First-principles data

Task: estimate the r²SCAN+rVV10 result for InGa2Sb3 (space group Cc).
Answer: rms vibrational amplitude of indium along a single axis at T = 0 K 0.043 Å, rms vibrational amplitude of gallium along a single axis at T = 0 K 0.046 Å and rms vibrational amplitude of antimony along a single axis at T = 0 K 0.039 Å

Task: estimate the DFT (r2SCAN) result for INaO6Pb2 (space group P21/c, no. 14).
Answer: rms vibrational amplitude of sodium along a single axis at T = 0 K 0.062 Å, rms vibrational amplitude of lead along a single axis at T = 0 K 0.038 Å, rms vibrational amplitude of iodine along a single axis at T = 0 K 0.031 Å and rms vibrational amplitude of oxygen along a single axis at T = 0 K 0.064 Å

Q: What does DFT (r2SCAN) give for the silver gold fluoride AgAuF6 (space group P312, no. 149)?
A: The rms vibrational amplitude of silver along a single axis at T = 0 K is 0.042 Å, the rms vibrational amplitude of gold along a single axis at T = 0 K is 0.035 Å and the rms vibrational amplitude of fluorine along a single axis at T = 0 K is 0.072 Å.

Task: estimate the r²SCAN+rVV10 result for MgCd4Te5 (space group I-4m2).
Answer: rms vibrational amplitude of magnesium along a single axis at T = 0 K 0.064 Å, rms vibrational amplitude of cadmium along a single axis at T = 0 K 0.049 Å and rms vibrational amplitude of tellurium along a single axis at T = 0 K 0.044 Å

Q: What does r²SCAN+rVV10 give for the bismuth indium selenide BiInSe2 (space group R3m, no. 160)?
A: The rms vibrational amplitude of bismuth along a single axis at T = 0 K is 0.038 Å, the rms vibrational amplitude of indium along a single axis at T = 0 K is 0.053 Å and the rms vibrational amplitude of selenium along a single axis at T = 0 K is 0.047 Å.

Task: estimate the r²SCAN+rVV10 result for InGa4Sb5 (space group R3m).
Answer: rms vibrational amplitude of indium along a single axis at T = 0 K 0.044 Å, rms vibrational amplitude of gallium along a single axis at T = 0 K 0.046 Å and rms vibrational amplitude of antimony along a single axis at T = 0 K 0.040 Å

Q: What does r²SCAN+rVV10 give for GeO (space group Pmn21, no. 31)?
A: The rms vibrational amplitude of germanium along a single axis at T = 0 K is 0.043 Å and the rms vibrational amplitude of oxygen along a single axis at T = 0 K is 0.061 Å.

Q: What does r²SCAN+rVV10 give for Ag2SSe2Te (space group Cc, no. 9)?
A: The rms vibrational amplitude of silver along a single axis at T = 0 K is 0.056 Å, the rms vibrational amplitude of tellurium along a single axis at T = 0 K is 0.041 Å, the rms vibrational amplitude of selenium along a single axis at T = 0 K is 0.048 Å and the rms vibrational amplitude of sulfur along a single axis at T = 0 K is 0.059 Å.

Task: estimate the DFT (r2SCAN) result for the ruthenium iridium fluoride RuIrF6 (space group P312, no. 149).
Answer: rms vibrational amplitude of ruthenium along a single axis at T = 0 K 0.032 Å, rms vibrational amplitude of iridium along a single axis at T = 0 K 0.027 Å and rms vibrational amplitude of fluorine along a single axis at T = 0 K 0.059 Å

Task: estimate the r²SCAN+rVV10 result for InGaAsP (space group R3m).
Answer: rms vibrational amplitude of indium along a single axis at T = 0 K 0.041 Å, rms vibrational amplitude of gallium along a single axis at T = 0 K 0.044 Å, rms vibrational amplitude of arsenic along a single axis at T = 0 K 0.042 Å and rms vibrational amplitude of phosphorus along a single axis at T = 0 K 0.049 Å

Task: estimate the DFT (r2SCAN) result for O6RbScSe2 (space group P63mc, no. 186).
Answer: rms vibrational amplitude of rubidium along a single axis at T = 0 K 0.051 Å, rms vibrational amplitude of scandium along a single axis at T = 0 K 0.044 Å, rms vibrational amplitude of selenium along a single axis at T = 0 K 0.040 Å and rms vibrational amplitude of oxygen along a single axis at T = 0 K 0.070 Å

Task: estimate the r²SCAN+rVV10 result for CuIn2PSe2 (space group I-4m2, no. 119).
Answer: rms vibrational amplitude of copper along a single axis at T = 0 K 0.055 Å, rms vibrational amplitude of indium along a single axis at T = 0 K 0.042 Å, rms vibrational amplitude of phosphorus along a single axis at T = 0 K 0.051 Å and rms vibrational amplitude of selenium along a single axis at T = 0 K 0.044 Å

Q: What does r²SCAN+rVV10 give for NH4F·NH3 (space group Pca21, no. 29)?
A: The rms vibrational amplitude of nitrogen along a single axis at T = 0 K is 0.086 Å, the rms vibrational amplitude of hydrogen along a single axis at T = 0 K is 0.146 Å and the rms vibrational amplitude of fluorine along a single axis at T = 0 K is 0.080 Å.

Q: What does r²SCAN+rVV10 give for CdGa4SSb4 (space group R3m, no. 160)?
A: The rms vibrational amplitude of cadmium along a single axis at T = 0 K is 0.046 Å, the rms vibrational amplitude of gallium along a single axis at T = 0 K is 0.045 Å, the rms vibrational amplitude of antimony along a single axis at T = 0 K is 0.039 Å and the rms vibrational amplitude of sulfur along a single axis at T = 0 K is 0.054 Å.

Q: What does DFT (r2SCAN) give for C3Na3O9Y (space group Ama2, no. 40)?
A: The rms vibrational amplitude of sodium along a single axis at T = 0 K is 0.066 Å, the rms vibrational amplitude of yttrium along a single axis at T = 0 K is 0.036 Å, the rms vibrational amplitude of carbon along a single axis at T = 0 K is 0.053 Å and the rms vibrational amplitude of oxygen along a single axis at T = 0 K is 0.065 Å.

Task: estimate the r²SCAN+rVV10 result for the zinc beryllium telluride ZnBeTe2 (space group Cm, no. 8).
Answer: rms vibrational amplitude of beryllium along a single axis at T = 0 K 0.071 Å

Task: estimate the DFT (r2SCAN) result for the zinc manganese sulfide Zn4MnS5 (space group P3m1, no. 156).
Answer: rms vibrational amplitude of zinc along a single axis at T = 0 K 0.047 Å, rms vibrational amplitude of manganese along a single axis at T = 0 K 0.051 Å and rms vibrational amplitude of sulfur along a single axis at T = 0 K 0.050 Å

Q: What does r²SCAN+U give for BiFe2InO6 (space group R3)?
A: The rms vibrational amplitude of bismuth along a single axis at T = 0 K is 0.031 Å, the rms vibrational amplitude of iron along a single axis at T = 0 K is 0.039 Å, the rms vibrational amplitude of indium along a single axis at T = 0 K is 0.033 Å and the rms vibrational amplitude of oxygen along a single axis at T = 0 K is 0.056 Å.

Q: What does DFT (r2SCAN) give for cervantite (O2Sb)?
A: The rms vibrational amplitude of antimony along a single axis at T = 0 K is 0.031 Å and the rms vibrational amplitude of oxygen along a single axis at T = 0 K is 0.056 Å.

Q: What does r²SCAN+U give for FePO4·H2O (space group C2/c, no. 15)?
A: The rms vibrational amplitude of iron along a single axis at T = 0 K is 0.041 Å, the rms vibrational amplitude of hydrogen along a single axis at T = 0 K is 0.125 Å, the rms vibrational amplitude of phosphorus along a single axis at T = 0 K is 0.040 Å and the rms vibrational amplitude of oxygen along a single axis at T = 0 K is 0.059 Å.

Task: estimate the r²SCAN+rVV10 result for AsBFH4NO4 (space group Cc, no. 9).
Answer: rms vibrational amplitude of nitrogen along a single axis at T = 0 K 0.072 Å, rms vibrational amplitude of hydrogen along a single axis at T = 0 K 0.145 Å, rms vibrational amplitude of boron along a single axis at T = 0 K 0.054 Å, rms vibrational amplitude of arsenic along a single axis at T = 0 K 0.037 Å, rms vibrational amplitude of oxygen along a single axis at T = 0 K 0.059 Å and rms vibrational amplitude of fluorine along a single axis at T = 0 K 0.066 Å

Q: What does r²SCAN+U give for Ni2ZrSnO6 (space group R3)?
A: The rms vibrational amplitude of nickel along a single axis at T = 0 K is 0.039 Å, the rms vibrational amplitude of zirconium along a single axis at T = 0 K is 0.033 Å, the rms vibrational amplitude of tin along a single axis at T = 0 K is 0.030 Å and the rms vibrational amplitude of oxygen along a single axis at T = 0 K is 0.053 Å.

Task: estimate the r²SCAN+rVV10 result for the magnesium cadmium telluride MgCdTe2 (space group Amm2, no. 38).
Answer: rms vibrational amplitude of magnesium along a single axis at T = 0 K 0.064 Å, rms vibrational amplitude of cadmium along a single axis at T = 0 K 0.049 Å and rms vibrational amplitude of tellurium along a single axis at T = 0 K 0.045 Å

Task: estimate the DFT (r2SCAN) result for the strontium silver titanium sulfide SrAg2TiS4 (space group I222, no. 23).
Answer: rms vibrational amplitude of silver along a single axis at T = 0 K 0.055 Å, rms vibrational amplitude of strontium along a single axis at T = 0 K 0.052 Å, rms vibrational amplitude of titanium along a single axis at T = 0 K 0.048 Å and rms vibrational amplitude of sulfur along a single axis at T = 0 K 0.059 Å

Task: estimate the r²SCAN+rVV10 result for the copper gallium tin selenide CuGaSnSe4 (space group I-4, no. 82).
Answer: rms vibrational amplitude of copper along a single axis at T = 0 K 0.053 Å, rms vibrational amplitude of gallium along a single axis at T = 0 K 0.045 Å, rms vibrational amplitude of tin along a single axis at T = 0 K 0.039 Å and rms vibrational amplitude of selenium along a single axis at T = 0 K 0.044 Å

Task: estimate the r²SCAN+U result for AgCoRhF6 (space group P312).
Answer: rms vibrational amplitude of silver along a single axis at T = 0 K 0.045 Å, rms vibrational amplitude of cobalt along a single axis at T = 0 K 0.046 Å, rms vibrational amplitude of rhodium along a single axis at T = 0 K 0.037 Å and rms vibrational amplitude of fluorine along a single axis at T = 0 K 0.066 Å

Task: estimate the r²SCAN+rVV10 result for GeTeSe (space group P1).
Answer: rms vibrational amplitude of germanium along a single axis at T = 0 K 0.045 Å, rms vibrational amplitude of tellurium along a single axis at T = 0 K 0.045 Å and rms vibrational amplitude of selenium along a single axis at T = 0 K 0.051 Å

Q: What does r²SCAN+U give for the bismuth nickel indium oxide Bi2NiInO6 (space group Pc, no. 7)?
A: The rms vibrational amplitude of bismuth along a single axis at T = 0 K is 0.031 Å, the rms vibrational amplitude of nickel along a single axis at T = 0 K is 0.040 Å, the rms vibrational amplitude of indium along a single axis at T = 0 K is 0.033 Å and the rms vibrational amplitude of oxygen along a single axis at T = 0 K is 0.059 Å.

Q: What does r²SCAN+U give for CrFO4S (space group C2/c, no. 15)?
A: The rms vibrational amplitude of chromium along a single axis at T = 0 K is 0.037 Å, the rms vibrational amplitude of sulfur along a single axis at T = 0 K is 0.039 Å, the rms vibrational amplitude of oxygen along a single axis at T = 0 K is 0.060 Å and the rms vibrational amplitude of fluorine along a single axis at T = 0 K is 0.060 Å.

Q: What does r²SCAN+rVV10 give for Al4CdSSb4 (space group R3m, no. 160)?
A: The rms vibrational amplitude of cadmium along a single axis at T = 0 K is 0.047 Å, the rms vibrational amplitude of aluminum along a single axis at T = 0 K is 0.054 Å, the rms vibrational amplitude of antimony along a single axis at T = 0 K is 0.040 Å and the rms vibrational amplitude of sulfur along a single axis at T = 0 K is 0.054 Å.

Q: What does DFT (r2SCAN) give for the lithium oxide LiO3 (space group Imm2, no. 44)?
A: The rms vibrational amplitude of lithium along a single axis at T = 0 K is 0.096 Å and the rms vibrational amplitude of oxygen along a single axis at T = 0 K is 0.068 Å.

Q: What does r²SCAN+rVV10 give for the aluminum selenide Al2Se3 (space group Imm2, no. 44)?
A: The rms vibrational amplitude of aluminum along a single axis at T = 0 K is 0.053 Å and the rms vibrational amplitude of selenium along a single axis at T = 0 K is 0.045 Å.